Q: What does LAK on r2SCAN geometries give for an In atom (neighbours O at 2.12, 2.13, 2.17 and 2.26 Å; nearest metal In at 3.26 Å; 1.82 Å from the defect) with the most spin in its sphere at an O vacancy (charge +1; the missing O was bonded to 2 In and 1 Ga; nearest metals In at 1.8 Å, In at 2.1 Å, Ga at 2.6 Å, Ga at 3.2 Å and Ga at 3.4 Å) in amorphous oxide of In and Ga in the atomic ratio 2:1 (remark: not checked against measurements; a learned potential made the glass; the isotropic part lacks core polarization; this form is never the stable one in HSE06)?
A: The ¹¹⁵In isotropic hyperfine coupling constant is 4243 MHz, the smallest-magnitude principal value of the ¹¹⁵In hyperfine tensor is 4141 MHz, the principal value of A(¹¹⁵In) with the second-largest magnitude is 4145 MHz and the largest-magnitude principal value of the ¹¹⁵In hyperfine tensor is 4443 MHz.

Q: What does DFT-r2SCAN give for an In atom (neighbours O at 2.09, 2.09, 2.11, 2.18 and 2.24 Å; nearest metal In at 3.10 Å; 7.96 Å from the defect) at an O vacancy holding one H (charge 0; as H on metal; the missing O was bonded to 2 In, 1 Ga and 1 Zn; nearest metals Ga at 1.8 Å, Zn at 1.8 Å, In at 2.3 Å, In at 3.5 Å and In at 3.6 Å) in InGaZnO4 quenched into the amorphous state at 270 K ps⁻¹ (remark: not checked against measurements; a learned potential made the glass; this method's Ga and In couplings were 30 to 70% too small in two measured radicals; the isotropic part lacks core polarization; this form is never the stable one in HSE06)?
A: The ¹¹⁵In isotropic hyperfine coupling constant is 39.8 MHz, the smallest-magnitude principal value of the ¹¹⁵In hyperfine tensor is 37.7 MHz, the principal value of A(¹¹⁵In) with the second-largest magnitude is 37.8 MHz and the largest-magnitude principal value of the ¹¹⁵In hyperfine tensor is 44.0 MHz.

Q: What does DFT-r2SCAN give for an In atom (neighbours O at 2.12, 2.16, 2.16, 2.17, 2.24 and 2.29 Å; nearest metal Ga at 3.16 Å; 5.08 Å from the defect) at an O vacancy (charge +1; the missing O was bonded to 2 In and 2 Ga; nearest metals Ga at 1.7 Å, In at 2.0 Å, In at 2.4 Å, Ga at 2.5 Å and Ga at 3.4 Å) in amorphous oxide of In and Ga in the atomic ratio 1:2 (remark: not checked against measurements; a learned potential made the glass; this method's Ga and In couplings were 30 to 70% too small in two measured radicals; the isotropic part lacks core polarization; this form is never the stable one in HSE06)?
A: The ¹¹⁵In isotropic hyperfine coupling constant is 82.2 MHz, the smallest-magnitude principal value of the ¹¹⁵In hyperfine tensor is 79.7 MHz, the principal value of A(¹¹⁵In) with the second-largest magnitude is 80.0 MHz and the largest-magnitude principal value of the ¹¹⁵In hyperfine tensor is 86.9 MHz.

Q: What does HSE06 on r2SCAN geometries give for an In atom (neighbours O at 2.07, 2.13, 2.14, 2.16 and 2.18 Å; nearest metal Ga at 3.06 Å; 4.21 Å from the defect) at an O vacancy (charge +1; the missing O was bonded to 1 Ga and 3 Zn; nearest metals Zn at 1.8 Å, Zn at 2.1 Å, Zn at 2.3 Å, Ga at 2.7 Å and Zn at 2.9 Å) in a-InGaZnO (In:Ga:Zn = 1:3:6) (remark: not checked against measurements; a learned potential made the glass; this method's Ga and In couplings were 30 to 70% too small in two measured radicals; the isotropic part lacks core polarization; this form is never the stable one in HSE06)?
A: The ¹¹⁵In isotropic hyperfine coupling constant is 33.0 MHz, the smallest-magnitude principal value of the ¹¹⁵In hyperfine tensor is 32.2 MHz, the principal value of A(¹¹⁵In) with the second-largest magnitude is 32.7 MHz and the largest-magnitude principal value of the ¹¹⁵In hyperfine tensor is 34.2 MHz.

Q: What does DFT-r2SCAN give for an In atom (neighbours O at 2.09, 2.11, 2.12, 2.13 and 2.21 Å; nearest metal Zn at 2.98 Å; 3.13 Å from the defect) at interstitial H (charge 0; as H on metal; nearest metals Zn at 1.8 Å, Zn at 1.8 Å, Ga at 3.1 Å, In at 3.1 Å and Zn at 3.2 Å) in a-InGaZnO (In:Ga:Zn = 1:1:4) (remark: a learned potential made the glass; the structure isn't a minimum in HSE06; this method's Ga and In couplings were 30 to 70% too small in two measured radicals; the isotropic part lacks core polarization; this form is never the stable one in HSE06)?
A: The ¹¹⁵In isotropic hyperfine coupling constant is -52.9 MHz, the smallest-magnitude principal value of the ¹¹⁵In hyperfine tensor is -51.5 MHz, the principal value of A(¹¹⁵In) with the second-largest magnitude is -52.1 MHz and the largest-magnitude principal value of the ¹¹⁵In hyperfine tensor is -55.0 MHz.

Q: What does LAK on r2SCAN geometries give for an In atom (neighbours O at 2.08, 2.09, 2.14, 2.22 and 2.23 Å; nearest metal Zn at 3.04 Å; 4.62 Å from the defect) at an O vacancy holding two H (charge +1; as H2; the missing O was bonded to 2 In and 2 Zn; nearest metals In at 2.1 Å, Zn at 2.3 Å, In at 2.6 Å, Zn at 3.0 Å and Ga at 3.4 Å) in a-InGaZnO (In:Ga:Zn = 1:1:2) (remark: not checked against measurements; a learned potential made the glass; it may ionize in a larger cell; the isotropic part lacks core polarization; this form is never the stable one in HSE06)?
A: The ¹¹⁵In isotropic hyperfine coupling constant is 82.0 MHz, the smallest-magnitude principal value of the ¹¹⁵In hyperfine tensor is 81.0 MHz, the principal value of A(¹¹⁵In) with the second-largest magnitude is 81.0 MHz and the largest-magnitude principal value of the ¹¹⁵In hyperfine tensor is 83.0 MHz.

Q: What does LAK on r2SCAN geometries give for an In atom (neighbours O at 2.02, 2.11, 2.12 and 2.18 Å; nearest metal Ga at 3.12 Å; 2.41 Å from the defect) at an O vacancy (charge +1; the missing O was bonded to 3 In; nearest metals In at 2.1 Å, In at 2.3 Å, In at 2.4 Å, In at 2.8 Å and Ga at 3.7 Å) in amorphous oxide of In and Ga in the atomic ratio 3:1 (remark: not checked against measurements; a learned potential made the glass; it may ionize in a larger cell; the isotropic part lacks core polarization; this form is never the stable one in HSE06)?
A: The ¹¹⁵In isotropic hyperfine coupling constant is 326 MHz, the smallest-magnitude principal value of the ¹¹⁵In hyperfine tensor is 315 MHz, the principal value of A(¹¹⁵In) with the second-largest magnitude is 317 MHz and the largest-magnitude principal value of the ¹¹⁵In hyperfine tensor is 346 MHz.

Task: estimate the DFT-r2SCAN result for an In atom (neighbours O at 2.13, 2.13, 2.21, 2.21, 2.27 and 2.32 Å; nearest metal Ga at 3.04 Å; 3.41 Å from the defect) at an O vacancy (charge +1; the missing O was bonded to 1 In, 1 Ga and 1 Zn; nearest metals Ga at 1.9 Å, Zn at 2.0 Å, In at 2.6 Å, In at 3.1 Å and Ga at 3.4 Å) in a-InGaZnO (In:Ga:Zn = 1:2:1) (remark: not checked against measurements; a learned potential made the glass; this method's Ga and In couplings were 30 to 70% too small in two measured radicals; the isotropic part lacks core polarization; this form is never the stable one in HSE06).
Answer: ¹¹⁵In isotropic hyperfine coupling constant 72.9 MHz, smallest-magnitude principal value of the ¹¹⁵In hyperfine tensor 72.7 MHz, principal value of A(¹¹⁵In) with the second-largest magnitude 73.0 MHz and largest-magnitude principal value of the ¹¹⁵In hyperfine tensor 73.1 MHz

Q: What does LAK on r2SCAN geometries give for an In atom (neighbours O at 2.06, 2.06, 2.20, 2.23 and 2.28 Å; nearest metal Zn at 2.98 Å; 7.25 Å from the defect) at an O vacancy holding one H (charge 0; as H on metal; the missing O was bonded to 2 In and 2 Zn; nearest metals Zn at 1.9 Å, In at 2.1 Å, In at 2.3 Å, Zn at 2.4 Å and Ga at 2.7 Å) in a-InGaZnO (In:Ga:Zn = 2:1:2) (remark: not checked against measurements; a learned potential made the glass; it may ionize in a larger cell; the isotropic part lacks core polarization; this form is never the stable one in HSE06)?
A: The ¹¹⁵In isotropic hyperfine coupling constant is 74.8 MHz, the smallest-magnitude principal value of the ¹¹⁵In hyperfine tensor is 73.0 MHz, the principal value of A(¹¹⁵In) with the second-largest magnitude is 73.2 MHz and the largest-magnitude principal value of the ¹¹⁵In hyperfine tensor is 78.2 MHz.

Q: What does LAK on r2SCAN geometries give for an In atom (neighbours O at 2.09, 2.11, 2.17, 2.18 and 2.24 Å; nearest metal Ga at 3.10 Å; 2.15 Å from the defect) at an O vacancy (charge +1; the missing O was bonded to 1 In and 2 Ga; nearest metals Ga at 1.8 Å, Ga at 2.0 Å, In at 2.1 Å, Ga at 3.6 Å and Ga at 3.6 Å) in amorphous oxide of In and Ga in the atomic ratio 1:5 (remark: not checked against measurements; a learned potential made the glass; the isotropic part lacks core polarization; this form is never the stable one in HSE06)?
A: The ¹¹⁵In isotropic hyperfine coupling constant is 425 MHz, the smallest-magnitude principal value of the ¹¹⁵In hyperfine tensor is 400 MHz, the principal value of A(¹¹⁵In) with the second-largest magnitude is 403 MHz and the largest-magnitude principal value of the ¹¹⁵In hyperfine tensor is 473 MHz.

Task: estimate the LAK on r2SCAN geometries result for an In atom (neighbours O at 2.08, 2.10, 2.13, 2.18 and 2.23 Å; nearest metal In at 3.12 Å; 4.67 Å from the defect) at an O vacancy (charge +1; the missing O was bonded to 3 In; nearest metals In at 1.5 Å, In at 1.9 Å, In at 3.4 Å, Zn at 3.5 Å and In at 3.5 Å) in amorphous In-Zn oxide (In:Zn = 2:1) (remark: not checked against measurements; a learned potential made the glass; it may ionize in a larger cell; the isotropic part lacks core polarization; this form is never the stable one in HSE06).
Answer: ¹¹⁵In isotropic hyperfine coupling constant 99.0 MHz, smallest-magnitude principal value of the ¹¹⁵In hyperfine tensor 96.0 MHz, principal value of A(¹¹⁵In) with the second-largest magnitude 97.0 MHz and largest-magnitude principal value of the ¹¹⁵In hyperfine tensor 104 MHz

Q: What does LAK on r2SCAN geometries give for an In atom (neighbours O at 2.15, 2.18, 2.24, 2.24, 2.24 and 2.27 Å; nearest metal Ga at 3.16 Å; 5.03 Å from the defect) at an O vacancy holding one H (charge 0; as H on metal; the missing O was bonded to 1 In, 2 Ga and 1 Zn; nearest metals In at 1.8 Å, Ga at 2.0 Å, Zn at 2.2 Å, Ga at 2.5 Å and Ga at 3.5 Å) in a-InGaZnO (In:Ga:Zn = 3:2:1) (remark: not checked against measurements; a learned potential made the glass; it may ionize in a larger cell; the isotropic part lacks core polarization; this form is never the stable one in HSE06)?
A: The ¹¹⁵In isotropic hyperfine coupling constant is 63.7 MHz, the smallest-magnitude principal value of the ¹¹⁵In hyperfine tensor is 61.4 MHz, the principal value of A(¹¹⁵In) with the second-largest magnitude is 61.7 MHz and the largest-magnitude principal value of the ¹¹⁵In hyperfine tensor is 68.1 MHz.